Compound; Symmetry; Case; Method; Computed Eg^dir [eV]; E_strain [meV atom⁻¹]; σ (uniaxial, tension positive) [GPa]
Al2Cu2SeS3; C2, No. 5; [010] axis strained uniaxially by +2%; B3PW91; 3.123; 1.439; 1.235